First-principles data

Formula, Symmetry, Theory, Volume per atom [Å3/atom]
BeAg2SnTe3S, P1, BEEF-vdW, 29.2